Compound	Space group	Functional	Result
Rb4CrS4	P-43m, #215	PET-OMat-S (machine-learned potential)	arithmetic mean of the Voigt and Reuss shear moduli 5.91 GPa; Hill-averaged Young's modulus 15.23 GPa; elastic modulus C11 23.12 GPa; elastic modulus C12 6.54 GPa; elastic modulus C44 4.69 GPa; Poisson's ratio (Voigt–Reuss–Hill average) 0.290
NbAlN	P31m	MACE-MPA-0 (machine-learned potential)	arithmetic mean of the Voigt and Reuss shear moduli 70.44 GPa; Hill-averaged Young's modulus 191.5 GPa; elastic modulus C11 348.6 GPa; elastic modulus C12 206.4 GPa; elastic modulus C13 168.8 GPa; elastic modulus C33 285.4 GPa